Crystal	System	Theory	Remark	Net Cu growth per cycle (100 °C) [atoms/nm²]	Net Cu growth per cycle (200 °C) [atoms/nm²]	Net Cu growth per cycle (300 °C) [atoms/nm²]
thermal ALD of Cu on Cu(111) from [Cu(iPr-amd)]2, then H2	doses: 10 Pa for 2 s then 100 Pa for 10 s, with 5 s purges, iPr-amd: N,N'-diisopropylacetamidinate	a mean-field microkinetic model on optB88-vdW//rev-vdW-DF2 (worse than guessing on published processes)	this model missed its lab check; the precursor already loosens a ligand as it lands; the model has no sink for the precursor's carbon, so any that stays limits growth; unlimited, CVD-like growth from an endless supply of gas	14	440	8400